First-principles data

Crystal, Space group, Case, Theory, Remark, Result
Li₂NbO₆Ta, R3, uniaxial [112̄0] strain of +2.4%, PBEsol, -, mean transverse strain -0.465 %
Ba₃Ge₂, P4₃2₁2, -, PBE+D3(BJ), doubtful, hole mass (harmonic mean over directions) 0.904 m_e
Al₆Ni₂Ru, P3̄m1, -, PET-OMat-S (machine-learned potential), -, shear modulus (Hill average) 35.82 GPa; Young's modulus (Hill average) 97.21 GPa; elastic constant C11 163.4 GPa; elastic constant C12 88.14 GPa; elastic constant C13 87.97 GPa; elastic constant C33 162.4 GPa
Ge₂Ni₅Ru₂Si₂, P3m1, -, WC, doubtful: it includes the strain energy of another functional's geometry, formation energy -0.28 eV per atom